Simulation summary

r2SCAN run on Hg2W2O7 (P2/c), neutral O vacancy finished: change of the net moment by a vacancy = 0.00 μB
r2SCAN run on BiPdS (P213), neutral Bi vacancy finished: change of the net moment by a vacancy = 0.00 μB
r2SCAN run on YWN2 (yttrium tungsten nitride) (No. 62), neutral N vacancy finished: change of the net moment by a vacancy = 0.00 μB
r2SCAN run on rock-salt magnesium sulfide, neutral Mg vacancy finished: change of the net moment by a vacancy = 0.00 μB
r2SCAN run on Cu2In2SeS3 (C2), neutral S vacancy finished: change of the net moment by a vacancy = 0.00 μB
LDA run on InHf4N3 (indium hafnium nitride) (No. 194), neutral N vacancy finished: change of the net moment by a vacancy = 0.00 μB
r2SCAN run on NiPtSi2 (P21/m), neutral Pt vacancy finished: change of the net moment by a vacancy = 0.00 μB
r²SCAN+rVV10 run on BaGdCuSe3 (barium gadolinium copper selenide) (No. 63), neutral Se vacancy finished: change of the net moment by a vacancy = 0.00 μB
r2SCAN run on Ni3TeO6-type FeMn2O6W, neutral O vacancy finished: change of the net moment by a vacancy = 0.00 μB
r²SCANh run on NiWO4 (P2/c), neutral O vacancy finished: change of the net moment by a vacancy = 0.00 μB
r2SCAN run on Mo5C2 (molybdenum carbide) (No. 15), neutral C vacancy finished: change of the net moment by a vacancy = 0.00 μB
r²SCAN+rVV10 run on BiScSe3 (bismuth scandium selenide) (No. 11), neutral Bi vacancy finished: change of the net moment by a vacancy = 0.00 μB
r²SCAN+rVV10 run on zinc-blende cadmium sulfide (No. 216), neutral S vacancy finished: change of the net moment by a vacancy = 0.00 μB
r²SCAN+U run on Ge2O7V2 (No. 15), neutral vanadium vacancy finished: change of the net moment by a vacancy = 1 μB
r2SCAN run on Ta3NbC4 (tantalum niobium carbide) (No. 221), neutral C vacancy finished: change of the net moment by a vacancy = 0.00 μB
r2SCAN run on Sr2TaN3 (C2/c), neutral Ta vacancy finished: change of the net moment by a vacancy = 1 μB